DFT results

Task: estimate the PET-MAD-S 1.6 (machine-learned potential) result for Pd3YGe (#99).
Answer: single-crystal elastic constant C44 33.96 GPa

Q: What does PET-OMat-S (machine-learned potential) give for Mg3YSi2 (#191)?
A: The single-crystal elastic constant C44 is 40.70 GPa.

Q: What does MACE-MPA-0 (machine-learned potential) give for YGaN2 (#156)?
A: The single-crystal elastic constant C44 is 41.47 GPa, the VRH Poisson's ratio is 0.337, the polycrystalline longitudinal sound velocity is 5.324 km s⁻¹, the transverse sound velocity v_t of the polycrystalline aggregate is 2.643 km s⁻¹ and the θ_D from the mean sound velocity is 355.4 K.

Q: What does PET-OMat-S (machine-learned potential) give for 4H-Au (P63/mmc)?
A: The single-crystal elastic constant C44 is 9.42 GPa.

Task: estimate the PET-MAD-S 1.6 (machine-learned potential) result for Al2InSb3 (#156).
Answer: single-crystal elastic constant C44 20.52 GPa, VRH Poisson's ratio 0.288, H_V (empirical estimate) 3.576 GPa, polycrystalline longitudinal sound velocity 4.102 km s⁻¹, transverse sound velocity v_t of the polycrystalline aggregate 2.237 km s⁻¹ and θ_D from the mean sound velocity 235.9 K

Task: estimate the vdW-DF-cx result for L12 Rh3Ta (#221).
Answer: single-crystal elastic constant C44 211.2 GPa, VRH Poisson's ratio 0.260, polycrystalline longitudinal sound velocity 6.066 km s⁻¹, transverse sound velocity v_t of the polycrystalline aggregate 3.457 km s⁻¹ and θ_D from the mean sound velocity 470.4 K

Q: What does PET-OMat-S (machine-learned potential) give for ZrHfO4 (#119)?
A: The single-crystal elastic constant C44 is 33.77 GPa, the VRH Poisson's ratio is 0.369, the polycrystalline longitudinal sound velocity is 6.205 km s⁻¹, the transverse sound velocity v_t of the polycrystalline aggregate is 2.824 km s⁻¹ and the θ_D from the mean sound velocity is 389.8 K.

Q: What does LDA give for MoPb2 (P6222)?
A: The single-crystal elastic constant C44 is 49.08 GPa, the VRH Poisson's ratio is 0.312, the polycrystalline longitudinal sound velocity is 3.636 km s⁻¹, the transverse sound velocity v_t of the polycrystalline aggregate is 1.901 km s⁻¹ and the θ_D from the mean sound velocity is 229.4 K.

Task: estimate the MACE-MPA-0+D3(BJ) (machine-learned potential) result for Bi3SbSe6 (#166).
Answer: single-crystal elastic constant C44 17.61 GPa

Q: What does PET-MAD-S 1.6 (machine-learned potential) give for beta-Sn3N4 (#176)?
A: The single-crystal elastic constant C44 is 31.14 GPa.

Q: What does WC give for gamma-VH2 (Fm-3m)?
A: The single-crystal elastic constant C44 is 106.5 GPa, the VRH Poisson's ratio is 0.280, the polycrystalline longitudinal sound velocity is 8.246 km s⁻¹, the transverse sound velocity v_t of the polycrystalline aggregate is 4.562 km s⁻¹ and the θ_D from the mean sound velocity is 829.7 K.

Q: What does PET-OMAD-S (machine-learned potential) give for WTa3Si4C8 (#119)?
A: The single-crystal elastic constant C44 is 68.98 GPa.

Experiment gives Si (Fd-3m) a Poisson's ratio of 0.279, a longitudinal speed of sound of 8.4 km/s (298 K), a transverse speed of sound of 5.35 km/s (298 K, isotropic average from elastic moduli) and a Debye temperature of 640 K. Experiment gives Si (cubic, Fd-3m) a Knoop hardness of 1150 kgf/mm² (298 K).
Q: What does CHGNet 0.3.0 (machine-learned potential) give for 2H-Si?
A: The single-crystal elastic constant C44 is 46.67 GPa, the VRH Poisson's ratio is 0.266, the H_V (empirical estimate) is 7.075 GPa, the polycrystalline longitudinal sound velocity is 7.999 km s⁻¹, the transverse sound velocity v_t of the polycrystalline aggregate is 4.519 km s⁻¹ and the θ_D from the mean sound velocity is 548.3 K.

Task: estimate the SevenNet-l3i5 (machine-learned potential) result for ScSiGeNbO8 (#119).
Answer: single-crystal elastic constant C44 78.85 GPa, VRH Poisson's ratio 0.321, polycrystalline longitudinal sound velocity 8.436 km s⁻¹, transverse sound velocity v_t of the polycrystalline aggregate 4.333 km s⁻¹ and θ_D from the mean sound velocity 646.0 K

Task: estimate the PET-OMat-S (machine-learned potential) result for TiNb2Hf2C5 (#107).
Answer: single-crystal elastic constant C44 157.1 GPa, VRH Poisson's ratio 0.215, polycrystalline longitudinal sound velocity 7.264 km s⁻¹, transverse sound velocity v_t of the polycrystalline aggregate 4.376 km s⁻¹ and θ_D from the mean sound velocity 635.8 K

Task: estimate the LDA result for Sn2Pb2S3Se (#160).
Answer: single-crystal elastic constant C44 55.20 GPa, VRH Poisson's ratio 0.256, polycrystalline longitudinal sound velocity 3.952 km s⁻¹, transverse sound velocity v_t of the polycrystalline aggregate 2.262 km s⁻¹ and θ_D from the mean sound velocity 258.0 K

Task: estimate the PET-MAD-S 1.6 (machine-learned potential) result for Ga4AlN5 (R3m).
Answer: single-crystal elastic constant C44 98.71 GPa, VRH Poisson's ratio 0.252, H_V (empirical estimate) 17.34 GPa, polycrystalline longitudinal sound velocity 7.876 km s⁻¹, transverse sound velocity v_t of the polycrystalline aggregate 4.537 km s⁻¹ and θ_D from the mean sound velocity 670.6 K

When SiC (P63mc) is measured, the C44 is 163 GPa (4H, 300 K).
Q: What does EDIP (force field) give for 4H-SiC (started as P63mc)?
A: The single-crystal elastic constant C44 is 142.2 GPa.

Task: estimate the PET-OMat-S (machine-learned potential) result for Cu3NbTi (#107).
Answer: single-crystal elastic constant C44 74.05 GPa and VRH Poisson's ratio 0.379

Task: estimate the PET-OMat-S (machine-learned potential) result for In2BAlAs4 (#156).
Answer: single-crystal elastic constant C44 26.95 GPa

Task: estimate the SevenNet-0 (machine-learned potential) result for infinite-layer CuCaO2.
Answer: single-crystal elastic constant C44 30.99 GPa, VRH Poisson's ratio 0.282, polycrystalline longitudinal sound velocity 6.388 km s⁻¹, transverse sound velocity v_t of the polycrystalline aggregate 3.519 km s⁻¹ and θ_D from the mean sound velocity 509.9 K

Q: What does PET-OMat-S (machine-learned potential) give for Zn5CdMg2Te8 (#160)?
A: The single-crystal elastic constant C44 is 14.07 GPa, the VRH Poisson's ratio is 0.310, the polycrystalline longitudinal sound velocity is 3.526 km s⁻¹, the transverse sound velocity v_t of the polycrystalline aggregate is 1.850 km s⁻¹ and the θ_D from the mean sound velocity is 194.8 K.

Q: What does PET-OMat-S+D3(BJ) (machine-learned potential) give for ScAsSe2Te (#160)?
A: The single-crystal elastic constant C44 is 37.67 GPa and the VRH Poisson's ratio is 0.237.

Task: estimate the PET-MAD-S 1.6 (machine-learned potential) result for AlGa2PSb2 (#156).
Answer: single-crystal elastic constant C44 29.62 GPa, VRH Poisson's ratio 0.257, H_V (empirical estimate) 4.891 GPa, polycrystalline longitudinal sound velocity 4.604 km s⁻¹, transverse sound velocity v_t of the polycrystalline aggregate 2.635 km s⁻¹ and θ_D from the mean sound velocity 293.6 K

Task: estimate the SevenNet-0 (machine-learned potential) result for RuLiN (#186).
Answer: single-crystal elastic constant C44 4.66 GPa, VRH Poisson's ratio 0.376, polycrystalline longitudinal sound velocity 3.435 km s⁻¹, transverse sound velocity v_t of the polycrystalline aggregate 1.532 km s⁻¹ and θ_D from the mean sound velocity 220.2 K

When Ru (hcp, P63/mmc) is measured, the Poisson's ratio is 0.25 (298 K, annealed), the longitudinal speed of sound is 6530 m/s (293 K) and the transverse speed of sound is 3740 m/s. When Ru (hexagonal, P63/mmc) is measured, the Debye temperature is 600 K.
Task: estimate the PBEsol result for Ru (Fm-3m).
Answer: single-crystal elastic constant C44 277.3 GPa, VRH Poisson's ratio 0.247, polycrystalline longitudinal sound velocity 7.051 km s⁻¹, transverse sound velocity v_t of the polycrystalline aggregate 4.087 km s⁻¹ and θ_D from the mean sound velocity 569.0 K

Q: What does PET-MAD-S 1.6 (machine-learned potential) give for WMoN2 (P3m1)?
A: The single-crystal elastic constant C44 is 41.27 GPa.

Task: estimate the PET-MAD-S 1.6 (machine-learned potential) result for GaIn5As5Sb (#156).
Answer: single-crystal elastic constant C44 22.39 GPa, VRH Poisson's ratio 0.293, H_V (empirical estimate) 3.932 GPa, polycrystalline longitudinal sound velocity 4.008 km s⁻¹, transverse sound velocity v_t of the polycrystalline aggregate 2.170 km s⁻¹ and θ_D from the mean sound velocity 235.9 K

Q: What does LDA give for NbS2 (#164) (on the lattice of PtS2)?
A: The single-crystal elastic constant C44 is 106.4 GPa.

Task: estimate the PET-OMAD-S (machine-learned potential) result for Al2Ga3InN6 (#156).
Answer: single-crystal elastic constant C44 75.67 GPa

Task: estimate the PET-MAD-S 1.6 (machine-learned potential) result for Cd2Be2SeTe3 (#160).
Answer: single-crystal elastic constant C44 20.51 GPa, VRH Poisson's ratio 0.292, polycrystalline longitudinal sound velocity 3.799 km s⁻¹, transverse sound velocity v_t of the polycrystalline aggregate 2.060 km s⁻¹ and θ_D from the mean sound velocity 228.0 K

Task: estimate the PBE result for PbHg2S2Se (#119).
Answer: single-crystal elastic constant C44 -83.29 GPa